First-principles data

formula, symmetry, system, method, result, experimental value
tetragonal Si3Ta2V3, I4cm, -, r2SCAN meta-GGA, calculated density 8.81 g/cm³; energy above the convex hull of competing phases 20 meV/atom; E_coh per atom 6.13 eV/atom; DOS at the Fermi level 0.45 per eV per atom, -
monoclinic Bi5Ir2O12, C2/m, -, r2SCAN meta-GGA, calculated density 9.79 g/cm³; E_coh per atom 4.27 eV/atom; DOS at the Fermi level 0.24 per eV per atom, -
rhombohedral CoSb16Si15Te48, R3, -, r2SCAN+rVV10, calculated density 5.54 g/cm³; energy above the convex hull of competing phases 14 meV/atom; E_coh per atom 3.15 eV/atom; DOS at the Fermi level 0.13 per eV per atom, -
Ti3Cu4, I4/mmm, -, DFT (PBEsol), calculated density 7.02 g/cm³; energy above the convex hull of competing phases -2 meV/atom; DOS at the Fermi level 0.50 per eV per atom, -
orthorhombic Al6W, Cmcm, -, r2SCAN+rVV10, calculated density 4.93 g/cm³; energy above the convex hull of competing phases 132 meV/atom; E_coh per atom 4.42 eV/atom; DOS at the Fermi level 0.36 per eV per atom, -
orthorhombic GaGeNi4, Cmcm, -, r2SCAN meta-GGA, calculated density 8.68 g/cm³; energy above the convex hull of competing phases 67 meV/atom; E_coh per atom 4.46 eV/atom; DOS at the Fermi level 0.43 per eV per atom, -
cubic Ca3I3P, I4_132, -, r2SCAN meta-GGA, calculated density 3.72 g/cm³; energy above the convex hull of competing phases -17 meV/atom; E_coh per atom 3.67 eV/atom, -
trigonal O6Ru2Y, P-31m, -, r2SCAN meta-GGA, calculated density 5.78 g/cm³; energy above the convex hull of competing phases 41 meV/atom; E_coh per atom 5.64 eV/atom, -
monoclinic LaNb3O9, C2/m, -, HSE06 hybrid DFT, calculated density 5.14 g/cm³; energy above the convex hull of competing phases 18 meV/atom, -
rhombohedral iridium(VI) oxide, R-3c, -, DFT (PBEsol), calculated density 9.42 g/cm³; energy above the convex hull of competing phases 52 meV/atom; DOS at the Fermi level 0.46 per eV per atom, -
antifluorite dirubidium telluride, -, -, r2SCAN meta-GGA, calculated density 3.17 g/cm³; energy above the convex hull of competing phases -168 meV/atom; E_coh per atom 2.46 eV/atom, Rb2Te (phase not stated): density 3.62 g/cm³ (pycnometric)
monoclinic Ge2O48PtSi21, C2, -, r2SCAN meta-GGA, calculated density 3.00 g/cm³; energy above the convex hull of competing phases 66 meV/atom; E_coh per atom 6.20 eV/atom, -
orthorhombic COs2SiY, Cmcm, -, r2SCAN+rVV10, calculated density 11.24 g/cm³; energy above the convex hull of competing phases -20 meV/atom; E_coh per atom 7.40 eV/atom; DOS at the Fermi level 0.41 per eV per atom, -
orthorhombic Co3Mn5, Cmmm, -, r2SCAN meta-GGA, calculated density 7.66 g/cm³; energy above the convex hull of competing phases 53 meV/atom; E_coh per atom 3.95 eV/atom; DOS at the Fermi level 0.25 per eV per atom, -
Ag8Al8SeS15, C2, -, r2SCAN meta-GGA, calculated density 3.98 g/cm³; energy above the convex hull of competing phases 1 meV/atom; E_coh per atom 3.98 eV/atom, -
δ-gallium(II) selenide, -, -, r2SCAN+rVV10, calculated density 5.03 g/cm³; energy above the convex hull of competing phases -90 meV/atom; E_coh per atom 3.54 eV/atom, GaSe (phase not stated): density 5.03 g/cm³ (298 K)
Ba2Hf7O16, R-3, -, r2SCAN meta-GGA, calculated density 9.14 g/cm³; energy above the convex hull of competing phases 46 meV/atom; E_coh per atom 7.46 eV/atom, -
2H-niobium(IV) selenide, -, non-spin-polarized, r2SCAN+rVV10, calculated density 6.33 g/cm³; E_coh per atom 5.05 eV/atom; DOS at the Fermi level 0.924 per eV per atom, NbSe2 (P63/mmc): density 6.28 g/cm³
Cu8Mg4Ge4PTe15, Cm, -, HSEsol, calculated density 5.45 g/cm³; energy above the convex hull of competing phases 42 meV/atom, -
orthorhombic Na2O7Si2Zn2, Ama2, -, r2SCAN+rVV10, calculated density 3.64 g/cm³; energy above the convex hull of competing phases -8 meV/atom; E_coh per atom 5.15 eV/atom, -
ZrNiGe, Pnma, -, r2SCAN meta-GGA, calculated density 7.93 g/cm³; energy above the convex hull of competing phases 34 meV/atom; E_coh per atom 5.55 eV/atom; DOS at the Fermi level 0.17 per eV per atom, -
cubic AsAuBi, P2_13, -, r2SCAN meta-GGA, calculated density 11.07 g/cm³; energy above the convex hull of competing phases 38 meV/atom; E_coh per atom 2.85 eV/atom; DOS at the Fermi level 0.50 per eV per atom, -
Mg32Rh31PbSi32, Cm, -, r2SCAN meta-GGA, calculated density 5.66 g/cm³; energy above the convex hull of competing phases 19 meV/atom; E_coh per atom 4.62 eV/atom; DOS at the Fermi level 0.35 per eV per atom, -
tetragonal Au2Cd4K, P4_2/mnm, -, DFT (PBEsol), calculated density 9.18 g/cm³; DOS at the Fermi level 0.28 per eV per atom, -